Calculations on a single Al adatom on 1.5% biaxially tensile-strained Cu(110) with RPBE (remark: the same calculation in r2SCAN+rVV10 missed its lab check on metal adatoms) yield an atomic adsorption energy with respect to the isolated atom (negative means binding) of -3.321 eV.
With r2SCAN+rVV10, we obtain for a single Bi adatom on Si(111), with one F on each top Si atom (remark: this method missed its lab check on metal adatoms; the adatom is metastable, as it's lower once it enters or rearranges the surface; an idealized termination) an atomic adsorption energy with respect to the isolated atom (negative means binding) of -0.141 eV.
Calculations on a single Ta adatom on clean Ge(100)-p(2×2) with buckled dimers with r2SCAN+rVV10 (remark: this method missed its lab check on metal adatoms; it lies within the top layers, so is no ordinary adatom; may depend on the cell and k-mesh) yield an atomic adsorption energy with respect to the isolated atom (negative means binding) of -6.646 eV.
Calculations on a single C adatom on bare InAs(110) with r2SCAN+rVV10 (remark: not checked against measurements; a lower site may have been missed; the adatom is metastable, as it's lower once it enters or rearranges the surface) yield an atomic adsorption energy with respect to the isolated atom (negative means binding) of -3.518 eV.
Calculations on an adsorbed Ag monomer on ML 1T-ZrS₂ with HSE06+D3(BJ)//r2SCAN+rVV10 (remark: the same calculation in r2SCAN+rVV10 missed its lab check on metal adatoms; the program warned about an electronic state; may depend on the cell and k-mesh) yield an atomic adsorption energy with respect to the isolated atom (negative means binding) of -1.609 eV.
With PBEsol, we obtain for an individual Al atom on the (0001) surface of Zn (remark: the same calculation in r2SCAN+rVV10 missed its lab check on metal adatoms) an atomic adsorption energy with respect to the isolated atom (negative means binding) of -2.268 eV.
Calculations on an adsorbed Ga monomer on ML 1T-HfS₂ with HSE06+D3(BJ)//r2SCAN+rVV10 (remark: the same calculation in r2SCAN+rVV10 missed its lab check on metal adatoms; D3's coefficients switch near this geometry; the program warned about an electronic state; may depend on the cell and k-mesh) yield an atomic adsorption energy with respect to the isolated atom (negative means binding) of -2.250 eV.
Calculations on an individual Ir atom on the (0001) surface of Hf with r2SCAN+rVV10 (remark: this method missed its lab check on metal adatoms; the program warned about an electronic state; the slab's magnetism may be an artefact) yield an atomic adsorption energy with respect to the isolated atom (negative means binding) of -8.484 eV.
With PBEsol, we obtain for an isolated Co adatom on clean β-Si₃N₄(0001) (remark: the same calculation in r2SCAN+rVV10 missed its lab check on metal adatoms; the adatom is metastable, as it's lower once it enters or rearranges the surface; the surface is metastable, as it has a lower form) an atomic adsorption energy with respect to the isolated atom (negative means binding) of -5.119 eV.